DFT results

| crystal | space group | case | method | remark | result |
|---|---|---|---|---|---|
| chromium gallium carbide (Cr2GaC) | P63/mmc | - | r²SCAN | - | net magnetic moment μ 0.0 μ_B/atom |
| o-hafnium oxide | Pca21 | defect pair of fluorine on the oxygen site and magnesium on the hafnium site | HSE06 | the host may rearrange around F_O–Mg_Hf(+2); a lower state of F_O–Mg_Hf(+2) may be missing | net magnetic moment of the defect with charge +2 1 μ_B |
| Th2NiB10 | Pbam | (201) surface, ending in 2 B over B | r²SCAN | - | surface energy γ 1.7 J m-2 |
| N6OP4 | Pnnm | vacant nitrogen site, Wyckoff site 8h, x = 0.18, y = 0.88, z = 0.3 | r2SCAN with HSE06 band edges | further charges may be stable | acceptor ionization energy (0/1-) 2.92 eV; acceptor level (0/1-) below Ec 3.10 eV; double acceptor level (1-/2-) above Ev 5.20 eV; double acceptor level (1-/2-) below Ec 0.81 eV; triple acceptor level (2-/3-) above Ev 5.35 eV; triple acceptor level (2-/3-) below Ec 0.67 eV |
| C4H2Cl2N4O2 | C2/c | vacant carbon site, at (0.11, 0.43, 0.12), Wyckoff 8f | r2SCAN+rVV10 with HSE06 band edges | - | number of unpaired electrons in the +1 charge state 1; number of unpaired electrons in the 0 charge state 0.00; number of unpaired electrons in the -1 charge state 1; number of unpaired electrons in the -2 charge state 0.00 |
| In2O5Sr2 | C2/m | strontium antisite on the indium site, defect formation energy minimized over growth conditions | r2SCAN with HSE06 band edges | further charges may be stable | defect formation energy at mid-gap 0.76 eV |
| olivine-type GeHoNaO4(010) surface | - | terminated by half a layer of Na over O, from the bulk band edges | HSE06 | 4f levels left out | ionization potential (IP) 7.3 eV |
| chalcopyrite GaInP2 | - | phosphorus antisite on the gallium site | r2SCAN with HSE06 band edges | - | 0–0 transition energy for hole capture starting from charge state +1 1.06 eV; reorganisation energy λ for hole capture by a centre of charge +1 0.30 eV; mean phonon energy ħω for hole capture at q = +1 33 meV; lower bound on the Huang–Rhys factor S for hole capture in charge state +1 9.0; classical hole capture barrier (q = +1) 0.48 eV; PL peak position for radiative hole capture by the +1 charge state 0.76 eV |
| In0.875V0.125N | P63mc | random alloy | r²SCAN | - | mean atomic volume 15 Å³ per atom |
| Al2Se2Te | I41md | vacant tellurium site | HSE06 | further charges may be stable | transition level (2+/0) above Ev 0.55 eV; transition level (2+/0) below Ec 2.74 eV; acceptor ionization energy (0/1-) 2.49 eV; acceptor level (0/1-) below Ec 0.79 eV; double acceptor level (1-/2-) above Ev 2.84 eV; double acceptor level (1-/2-) below Ec 0.44 eV |
| Sr2CaWO6 | P21/c | Ca vacancy | r2SCAN with HSE06 band edges | - | number of unpaired electrons in the +4 charge state 0.00; number of unpaired electrons in the +1 charge state 1; number of unpaired electrons in the 0 charge state 0.00; number of unpaired electrons in the -1 charge state 1; number of unpaired electrons in the -2 charge state 0.00 |
| inverse spinel Mg2SnO4 | Imma | Mg vacancy, site 4c at 0.25 0.25 0.25 | r2SCAN with HSE06 band edges | - | zero-phonon transition energy for electron capture by the q = -1 defect 1.77 eV; relaxation energy E_rel (electron capture, initial charge -1) 1.13 eV; mean phonon energy of the q → q − 1 electron-capture transition with q = -1 58 meV; lower-bound estimate of the Huang–Rhys parameter S for electron trapping in charge state -1 19.6; classical NMP barrier (e⁻ capture, initial charge state -1) 0.09 eV |